r²SCAN+rVV10 predicts that one N2 molecule in amorphous SiOₓ with x = 1.5 (modelled as Si44O66) (at one cell's bottleneck, in a ring of 7 Si and 7 O atoms, centred 2.27 Å from the nearest atom of the undisturbed glass, closest contact N to O 2.54 Å) (remark: the glass is a bond-switching model; the top is approximate, as no saddle converged) has a length of the diffusive jump over the energy barrier of 6.1 Å, a Δr_max of the glass atoms (initial to final state of the jump) of 0.2 Å, an activation energy for that single hop out of the shallower well (coarser computational settings) of 0.85 eV and a ΔE‡ for that one hop from the deeper to the shallower site (coarser settings) of 1.06 eV.
r²SCAN+rVV10 gives one NH3 molecule in a-TiSi₂O₆ (at one cell's bottleneck, in a ring of 3 Ti, 6 Si and 9 O atoms, centred 2.25 Å from the nearest atom of the undisturbed glass, closest contact H to O 1.79 Å) (remark: a learned potential made the glass; bonds of the glass change; counted from a lower form of the glass; a lower path may be missing) a length of the diffusive jump over the energy barrier of 2.2 Å, a Δr_max of the glass atoms (initial to final state of the jump) of 0.7 Å, an activation energy for that single hop out of the shallower well (coarser computational settings) of 0.66 eV and a ΔE‡ for that one hop from the deeper to the shallower site (coarser settings) of 0.85 eV.
r²SCAN+rVV10 gives one He atom in a-WO₃ (at the bottleneck of one simulation cell, centered 3.65 Å from the nearest atom of the unperturbed glass, shortest guest–host contact He···O 3.64 Å) (remark: a learned potential made the glass; its cells are open ones, with large voids; the top is approximate, as no saddle converged) a length of the diffusive jump over the energy barrier of 1.2 Å, a Δr_max of the glass atoms (initial to final state of the jump) of 0.0 Å, an activation energy for that single hop out of the shallower well (coarser computational settings) of 0.00 eV and a ΔE‡ for that one hop from the deeper to the shallower site (coarser settings) of 0.00 eV.